Simulation summary

At the AM05 level, ordered Cd0.75Hg0.25SbAs (R3m, no. 160) (+4.5% (0001) biaxial strain) (remark: doubtful) shows an energy relative to the unstrained structure of 20.54 meV/atom.
According to r2SCAN, MgZnPbSnS4 (P2/m) has a shortest bond length from Pb to its first coordination sphere of 2.941 angstrom and a longest Pb–neighbour distance in the first coordination sphere of 2.948 angstrom.